Calculated properties

MoLa2O6 (I4_1/acd), Pb substituting for Mo, 1/4 substitution by GGA-PBEsol => net spin magnetic moment per cell 2 μ_B, max. atomic spin moment ms 0.162 μ_B
Cr3Nb2Si (R-3m), neutral Cr vacancy, vs. pure elements, 24 atoms/cell by GGA-PBEsol => defect formation energy 2.88 eV
ZrGe2N4 (R3m), Fe substituting for Ge (3-fold site), 1 in 8 by GGA-PBEsol => energy of substitution 1.45 eV
AuNb4 (C2/m) by LDA => near-Fermi-level density of states (DOS, window half-width ≈ 0.2 eV) 0.923 states/eV per atom